{"formula": "triclinic C15H17NO2", "sg": "P-1", "xc": "r2SCAN+rVV10", "electric field gradient Vzz at N [×10²¹ V/m²]": -5.42, "asymmetry parameter η of the N EFG tensor": 0.16, "magnitude of CQ(N) [MHz]": 2.68, "highest N NQR frequency [MHz]": 2.12}